First-principles data

At the CCSD(T)//ωB97X-D3(BJ) level, gaseous P(NCO)3 (name: tris(isocyanato)phosphine) (remark: not checked against measurements) shows a vertical ionisation energy (VIE) of 9.85 eV, an adiabatic ionization energy of 9.11 eV, an adiabatic electron affinity of 0.80 eV and a vertical detachment energy of the anion of 3.09 eV. At the r2SCAN-D4//ωB97X-D3(BJ) level, gaseous CrO2H(NMe2) (name: (dimethylamido)hydridodioxochromium) (remark: not checked against measurements) shows a vertical ionisation energy (VIE) of 9.83 eV. At the CCSD(T)//ωB97X-D3(BJ) level, gaseous Ta(NEt)F3 (name: (ethylimido)trifluorotantalum) (remark: not checked against measurements) shows a vertical ionisation energy (VIE) of 10.21 eV, an adiabatic ionization energy of 9.55 eV, an adiabatic electron affinity of 0.61 eV and a vertical detachment energy of the anion of 1.94 eV. At the ωB97M-V//ωB97X-D3(BJ) level, gaseous NbCl4(OSiMe3) (name: tetrachloro(trimethylsiloxo)niobium) (remark: not checked against measurements) shows a vertical ionisation energy (VIE) of 10.56 eV, an adiabatic ionization energy of 9.47 eV, an EA (vertical) of 2.57 eV, an adiabatic electron affinity of 3.01 eV and a vertical detachment energy of the anion of 3.33 eV. At the r2SCAN-D4//ωB97X-D3(BJ) level, gaseous Fe(CO)4(PMe3) (name: tetracarbonyl(trimethylphosphine)iron) (remark: not checked against measurements; the double hybrid and the other functionals disagree) shows a vertical ionisation energy (VIE) of 7.72 eV, an adiabatic ionization energy of 7.12 eV and an adiabatic electron affinity (AEA) with the anion as a loose complex of fragments of 0.53 eV. According to CCSD(T)//ωB97X-D3(BJ), gaseous Mo(PhEt) (name: (ethylbenzene)molybdenum) (remark: not checked against measurements) has a vertical ionisation energy (VIE) of 5.80 eV, an adiabatic ionization energy of 5.77 eV, an EA (vertical) of 0.61 eV, an adiabatic electron affinity of 0.69 eV and a vertical detachment energy of the anion of 0.64 eV. At the CCSD(T)//ωB97X-D3(BJ) level, gaseous YCl3(SMe2) (name: trichloro(dimethyl sulfide)yttrium) (remark: not checked against measurements) shows a vertical ionisation energy (VIE) of 10.80 eV, an adiabatic ionization energy of 9.47 eV, an adiabatic electron affinity (AEA) with the anion as a loose complex of fragments of 1.35 eV and a VDE of the anion (dissociated into weakly bound fragments) of 4.97 eV. At the ωB97M-V//ωB97X-D3(BJ) level, gaseous MnCp(CO)2(PH3) (name: dicarbonyl(cyclopentadienyl)(phosphine)manganese) (remark: not checked against measurements; the double hybrid and the other functionals disagree) shows a vertical ionisation energy (VIE) of 7.08 eV, an adiabatic ionization energy of 6.64 eV and an adiabatic electron affinity (AEA) with the anion as a loose complex of fragments of 0.02 eV.